With r2SCAN+rVV10, we obtain for the band of the bend of CH bonded to two C and Ru (the 2nd highest in wavenumber of 5 such; one mode per cell) at the reacting site after the step O-H* + RuCp2 → O-Ru(C5H5)* + CpH on (101) surface of α-cristobalite SiO<sub>2</sub> with 4.9 Q³ silanols/nm² (cell covering 1.6 square nanometres) (remark: not checked against measurements; the product may have lower forms) an IR intensity per cell from the dynamic dipole normal to the surface of 0.0 km/mol.
Calculations on the band of the bend of OH bonded to two Al (the 4th highest in wavenumber of 4 such; one mode per cell) at the reacting site before the step O-H* + SiMe3Cl → O-SiMe3* + HCl on hydroxylated α-Al<sub>2</sub>O<sub>3</sub>(0001) with a bridging OH density of 15.3 nm⁻² (cell covering 1.4 square nanometres) with r2SCAN+rVV10 (remark: not checked against measurements; less sure, as it couples to atoms that were held) yield an IR intensity per cell from the dynamic dipole normal to the surface of 3.6 km/mol.